Simulation summary

Crystal	Space group	Case	Theory	Remark	Result
Be1 Se1	F4̄3m, no. 216	pure shear stress on the (111) plane in the [11̄0] direction	r²SCAN	-	G (small strain) 47 GPa
amorphous indium gallium zinc oxide with an atomic ratio of In:Ga:Zn = 1:3:2	-	Ga atom (bonded to 5 O; 3.31 Å from the defect) at interstitial H (charge -1; as H on metal; nearest metals Ga at 1.6 Å, Zn at 1.8 Å, Ga at 3.1 Å, In at 3.2 Å and Ga at 3.3 Å)	LAK on r2SCAN geometries	such values missed their lab check; a learned potential made the glass; usually not the lowest form at this charge	⁷¹Ga quadrupolar coupling constant C_Q 15.5 MHz
Mg1 O1	-	Na_Mg–B_Mg complex, net charge 0 e	r²SCAN	such values missed their lab check	mean initial-state O 1s binding energy shift of 2 atoms at 1.4 Å from the defect centre, relative to the pristine crystal 1.42 eV; initial-state O 1s BE shift vs. pristine bulk (one atom, 2.2 Å from defect center) -0.26 eV; initial-state O 1s BE shift vs. pristine bulk (one atom, 2.4 Å from defect center) 1.73 eV; initial-state O 1s BE shift vs. pristine bulk (one atom, 2.7 Å from defect center) -0.42 eV; initial-state O 1s BE shift vs. pristine bulk (one atom at 3.1 Å from the defect center, lower-valued of 2 distinct environments there) -0.79 eV; O 1s BE(defective) − BE(pristine), initial state only, 2-atom mean for the higher-valued of 2 kinds of site at 3.1 Å from the defect centre -0.35 eV
reaction Rh(EtCp)* → Rh(cyclo[C(CHCH3)CHCHCHCH])* + H* on Rh(100)	-	-	harmonic transition-state theory on r2SCAN+rVV10//rev-vdW-DF2	the same calculation in rev-vdW-DF2 missed its lab check on barriers	lg(k_fwd/s⁻¹) at 200 °C 5.6; lg(k_fwd/s⁻¹) at 300 °C 6.9; lg(k_fwd/s⁻¹) at 400 °C 7.8
Ru(0001), with a quarter layer of O in hcp hollows (2×2)	-	O atom (bonded to C, and to Ru of the surface; one of 3 alike) of intact adsorbed Cr(CO)6, coverage 0.99 per nm²	r2SCAN ΔSCF on r2SCAN+rVV10 geometries	its lab check passed, but had no case like this; at best metastable, as a reacted form is lower	O 1s core-level binding energy (CLBE, Fermi-level reference, aligned to one measured peak) 531.09 eV
rocksalt (RS) GaN supercell with 18.8 substitutional Mg atoms per 100 cation sites and 6.25 compensating vacancies per 100 N sites	-	relaxed lattice parameters and positions (zero stress), one Ga₃₉Mg₉N₄₅ SQS, no configurational averaging	r2SCAN+rVV10	not checked against measurements	a-axis length 4.256 angstrom
palladium replacing one aluminum atom in the outermost layer of the (110) surface of RhAl terminated by aluminum and rhodium	-	-	rev-vdW-DF2	this method missed its lab check on pure metals	substitutional energy of Pd at the Al site (μ_Pd and μ_Al from the pure solids) 1.95 eV; segregation energy relative to the equivalent site 4.3 Å below the surface (negative if this site is favored) -0.55 eV
organosilicate glass (SiCOH) with CH2 as a quarter of its bridges (modelled as Si32C16O48H32)	-	reaction Si-O + H2S → Si-SH + H-O of one molecule with one Si-O bond, at one 1.62 Å bond picked as typical, with the attacked Si bonded to 4 O, and the leaving O to 2 Si at an angle of 136° to the bond	r2SCAN on r2SCAN+rVV10 geometries	barely checked against measurements; the glass is a bond-switching model; probably about 0.2 eV too low, to judge by coupled cluster on molecules; leaves out any barrier to the bond's final parting	ΔE‡ (relative to the separated gas molecule and glass) 2.59 eV; activation barrier ΔE‡ referenced to the molecule's most stable precursor state at the bond 1.90 eV
low quartz (SiO₂)	-	Cuᵢ–B_Si complex, net magnetization 1 μB (q = -1), 0 μB (q = -2), metastable geometry for q = -2	HISS	one charge is never the lowest (negative U); such barriers missed their lab check, and real ones can be far lower	classical barrier for electron capture at charge state -1 (configuration-coordinate diagram) 0.00 eV; Marcus barrier height for electron trapping at the defect with charge -1 0.00 eV
monoclinic HfO2	P21/c	In on Hf's site next to Zr on Hf's site, charge -1, atom: In with 7 O at 2.10 to 2.39 Å, part of the defect	PBEsol ΔSCF on r2SCAN geometries	such values missed their lab check, which had only other elements	In 3d XPS chemical shift vs. In on the Hf site (q = -1) 0.01 eV
Au	Fm3̄m, no. 225	Ca solute atom at an Au lattice site, coherent TB on (111),	r2SCAN (VASP)	this method missed its lab check; no larger than its uncertainty	change in fault energy per 1% of sites, estimated for a dilute random solid solution -0.3 mJ/m²
amorphous Y2O3	-	reaction Y-O + HCl → Y-Cl + H-O of one molecule with one Y-O bond, at one 2.32 Å bond picked for a low transition state, with the attacked Y bonded to 6 O, and the leaving O to 3 Y at angles of 96° and 131° to the bond	r2SCAN+rVV10	a learned potential made the glass	theoretical band gap at Γ of the host cell before the molecule is added 4.20 eV
amorphous Ga-Zn oxide (Ga:Zn = 1:5)	-	O atom (bonded to 4 Zn; 2.91 Å from the defect) at an O vacancy holding two H (charge +2; as one H on metal and a hydroxyl; the missing O was bonded to 4 Zn; nearest metals Zn at 1.9 Å, Zn at 2.0 Å, Zn at 2.4 Å, Zn at 2.7 Å and Zn at 3.5 Å)	LAK on r2SCAN geometries	such values missed their lab check; a learned potential made the glass; the sign means little, as η is near 1	¹⁷O quadrupolar coupling constant C_Q -2.33 MHz
reaction Mo((CH3)3CN)2* → Mo(CH3C(CH2)(CH3)N)((CH3)3CN)* + H* on Mo/Si-terminated tetragonal MoSi2(110)	-	-	r2SCAN+rVV10//rev-vdW-DF2	the same calculation in rev-vdW-DF2 missed its lab check	activation barrier relative to the adsorbed reactant 1.63 eV
N₂ on the (0001) surface of θ-TaN with a full NH layer in the positions of the next N	-	molecular adsorption, coverage 1.12 nm⁻²	r2SCAN+rVV10	not checked against measurements; an idealized termination	E_slab+ads − E_slab − E_ads,free -0.12 eV
adsorbate-free W(110)	-	C atom (bonded to H and 2 C, and to 2 W of the surface; C-C 1.44 to 1.46 Å, C-surface W 2.54 to 2.62 Å) of intact adsorbed benzotriazole, adsorbed at a surface density of 0.88 × 10¹⁴ per cm²	r2SCAN+rVV10	-	C–H bond length 1.08 angstrom; height relative to the topmost heavy atom of the surface before adsorption 2.3 angstrom